Computed values

Ca2BiCrO6 [P21/m] by r2SCAN+U -> mean Ca on-site force constant 130 N/m, mean Bi on-site force constant 498 N/m, mean Cr on-site force constant 262 N/m, mean O on-site force constant 168 N/m